DFT results

- Ta3HfV2C6 [P4mm]: r2SCAN mass density 11.57 g/cm³, average nearest-neighbour interatomic distance 2.122 Å, a-axis length 3.127 Å, lattice constant c 13.15 Å, average of the 6 shortest interatomic distances from the Hf site 2.231 Å
- LiSr2NS [P4/mmm]: r2SCAN mass density 3.651 g/cm³, average nearest-neighbour interatomic distance 2.462 Å, a-axis length 5.128 Å, lattice constant c 3.948 Å, average of the 2 shortest interatomic distances from the Sr site 2.564 Å
- PdO2 [P-3m1]: HSE06+D3 mass density 6.688 g/cm³, average nearest-neighbour interatomic distance 1.990 Å, a-axis length 3.024 Å, lattice constant c 4.338 Å, average of the 6 shortest interatomic distances from the Pd site 1.990 Å; vs experiment: PdO2 (rutile, P42/mnm): density 7.44 g/cm³ (powder, pycnometric)
- BaSrMg [Imma]: r2SCAN mass density 2.877 g/cm³, average nearest-neighbour interatomic distance 3.750 Å, a-axis length 7.380 Å, unit-cell parameter b 7.981 Å, lattice constant c 9.770 Å, average of the 12 shortest interatomic distances from the Sr site 4.046 Å
- Na2InAlSeS3 [P1]: r2SCAN mass density 2.977 g/cm³, average nearest-neighbour interatomic distance 2.428 Å, a-axis length 6.420 Å, unit-cell parameter b 6.494 Å, lattice constant c 6.605 Å, average bond length from Se to its 4 closest atoms 2.690 Å
- ScTlGeF6 [P312]: r2SCAN mass density 4.330 g/cm³, average nearest-neighbour interatomic distance 2.139 Å, a-axis length 5.811 Å, lattice constant c 5.717 Å, average of the 2 shortest interatomic distances from the F site 2.136 Å
- Hf2Ru [I4/mmm]: r2SCAN mass density 13.74 g/cm³, average nearest-neighbour interatomic distance 2.798 Å, a-axis length 3.249 Å, lattice constant c 10.48 Å, average of the 14 shortest interatomic distances from the Hf site 3.096 Å
- Ba3CaO4 [Cmmm]: r2SCAN mass density 5.514 g/cm³, average nearest-neighbour interatomic distance 2.618 Å, a-axis length 7.615 Å, unit-cell parameter b 10.73 Å, lattice constant c 3.805 Å, average of the 6 shortest interatomic distances from the Ba site 2.726 Å
- Zn3Ta2O8 [Cmce]: HSE06 mass density 7.132 g/cm³, average nearest-neighbour interatomic distance 1.899 Å, a-axis length 6.210 Å, unit-cell parameter b 12.04 Å, lattice constant c 8.547 Å, average bond length from Ta to its 4 closest atoms 1.855 Å
- PtRh2Ga [Cmmm]: r2SCAN mass density 13.80 g/cm³, average nearest-neighbour interatomic distance 2.684 Å, a-axis length 5.576 Å, unit-cell parameter b 7.293 Å, lattice constant c 2.784 Å, average of the 12 shortest interatomic distances from the Ga site 2.718 Å
- InScO2 [R-3m]: r2SCAN mass density 5.220 g/cm³, average nearest-neighbour interatomic distance 2.091 Å, a-axis length 3.373 Å, lattice constant c 18.58 Å, average of the 2 shortest interatomic distances from the Sc site 2.052 Å
- FePb2 [I4/mcm]: PBEsol mass density 12.20 g/cm³, average nearest-neighbour interatomic distance 2.843 Å, a-axis length 6.871 Å, lattice constant c 5.425 Å, average of the 15 shortest interatomic distances from the Pb site 3.321 Å
- VO2 [P63mc]: rVV10 mass density 4.165 g/cm³, average nearest-neighbour interatomic distance 1.952 Å, a-axis length 2.909 Å, lattice constant c 9.023 Å, average of the 3 shortest interatomic distances from the O site 1.952 Å; vs experiment: VO2 (P21/c): density 4.65 g/cm³ (specific gravity)
- TiRhBi [F-43m]: r2SCAN mass density 9.851 g/cm³, average nearest-neighbour interatomic distance 2.701 Å, a-axis length 6.237 Å, average of the 8 shortest interatomic distances from the Rh site 2.701 Å
- Ti3Ir2ZnGaAl2 [Amm2]: r2SCAN mass density 8.772 g/cm³, average nearest-neighbour interatomic distance 2.620 Å, a-axis length 2.975 Å, unit-cell parameter b 12.56 Å, lattice constant c 7.267 Å, average of the 11 shortest interatomic distances from the Zn site 2.695 Å
- In4PBi3 [P-43m]: r2SCAN mass density 6.634 g/cm³, average nearest-neighbour interatomic distance 2.738 Å, a-axis length 6.539 Å, average of the 4 shortest interatomic distances from the P site 2.640 Å
- Ba3Ca [P-6m2]: PBEsol mass density 3.541 g/cm³, average nearest-neighbour interatomic distance 4.151 Å, a-axis length 4.207 Å, lattice constant c 13.83 Å, average of the 12 shortest interatomic distances from the Ca site 4.169 Å
- Na2In2OSe3 [C2]: r2SCAN mass density 4.276 g/cm³, average nearest-neighbour interatomic distance 2.337 Å, a-axis length 11.43 Å, unit-cell parameter b 6.493 Å, lattice constant c 6.315 Å, cell angle beta (conventional cell) 118.8 °
- RuAu5 [Cmmm]: r2SCAN mass density 17.52 g/cm³, average nearest-neighbour interatomic distance 2.830 Å, a-axis length 4.224 Å, unit-cell parameter b 11.85 Å, lattice constant c 4.111 Å, average of the 12 shortest interatomic distances from the Ru site 2.883 Å
- rocksalt CdS [Fm-3m], +0.5% biaxial strain parallel to (110): HSE06 mass density 5.884 g/cm³, average nearest-neighbour interatomic distance 2.728 Å, minimum distance from S to its nearest neighbors 2.728 Å, largest S–ligand distance in the first coordination shell 2.740 Å, lattice strain perpendicular to the (110) planes -0.421 %; vs experiment: unstrained CdS (hexagonal, P63mc): density 4819 kg/m³ (single crystal, 298 K)
- Hg2Cd2Se2TeS [P1]: r2SCAN mass density 6.593 g/cm³, average nearest-neighbour interatomic distance 2.623 Å, a-axis length 6.191 Å, unit-cell parameter b 6.198 Å, lattice constant c 7.578 Å, average of the 4 shortest interatomic distances from the Hg site 2.696 Å
- YSbO3 [R3m]: r2SCAN mass density 4.849 g/cm³, average nearest-neighbour interatomic distance 2.027 Å, a-axis length 6.221 Å, lattice constant c 7.928 Å, average of the 6 shortest interatomic distances from the Y site 2.294 Å
- HfPt2Zn [P4/mmm]: r2SCAN mass density 16.35 g/cm³, average nearest-neighbour interatomic distance 2.812 Å, a-axis length 4.077 Å, lattice constant c 3.875 Å, average of the 12 shortest interatomic distances from the Pt site 2.836 Å
- Si4GeC3 [P-43m], -1.6% biaxial strain in the (001) plane: r2SCAN mass density 3.704 g/cm³, average nearest-neighbour interatomic distance 1.979 Å, minimum distance from C to its nearest neighbors 1.949 Å, largest C–ligand distance in the first coordination shell 1.956 Å, lattice strain perpendicular to the (001) planes 1.087 %
- Cs2N3I [P4/mbm]: HSE06 mass density 3.838 g/cm³, average nearest-neighbour interatomic distance 2.361 Å, a-axis length 6.610 Å, lattice constant c 8.608 Å, average of the 4 shortest interatomic distances from the Cs site 3.322 Å
- Ag2CdGeSe4 [I-4]: r2SCAN mass density 5.617 g/cm³, average nearest-neighbour interatomic distance 2.485 Å, a-axis length 6.061 Å, lattice constant c 11.53 Å, average of the 4 shortest interatomic distances from the Se site 2.588 Å
- Ni2GeO6 [C2/m]: r2SCAN+rVV10 mass density 5.255 g/cm³, average nearest-neighbour interatomic distance 1.863 Å, a-axis length 11.90 Å, unit-cell parameter b 2.807 Å, lattice constant c 5.522 Å, cell angle beta (conventional cell) 101.5 °
- Tl4CuAg3S4 [I-42m]: r2SCAN+rVV10 mass density 8.214 g/cm³, average nearest-neighbour interatomic distance 2.714 Å, a-axis length 5.807 Å, lattice constant c 15.98 Å, average bond length from Cu to its 4 closest atoms 2.469 Å, average bond length from Ag to its 4 closest atoms 2.647 Å
- MgPb4S5 [R3m]: r2SCAN mass density 5.299 g/cm³, average nearest-neighbour interatomic distance 2.665 Å, a-axis length 4.076 Å, lattice constant c 66.23 Å, average of the 4 shortest interatomic distances from the Pb site 2.885 Å
- HfSi [Cmcm]: r2SCAN mass density 10.19 g/cm³, average nearest-neighbour interatomic distance 2.556 Å, a-axis length 3.693 Å, unit-cell parameter b 9.791 Å, lattice constant c 3.724 Å, minimum pair distance r_min around Hf sites 2.695 Å; vs experiment: HfSi (Pnma): density 10.28 g/cm³ (X-ray)
- ZnCuAl [Ama2]: r2SCAN mass density 6.441 g/cm³, average nearest-neighbour interatomic distance 2.571 Å, a-axis length 4.510 Å, unit-cell parameter b 4.528 Å, lattice constant c 7.874 Å, average of the 12 shortest interatomic distances from the Zn site 2.671 Å
- RbYS2 [P-3m1]: r2SCAN mass density 3.574 g/cm³, average nearest-neighbour interatomic distance 2.920 Å, a-axis length 4.036 Å, lattice constant c 7.853 Å, average of the 6 shortest interatomic distances from the Y site 2.771 Å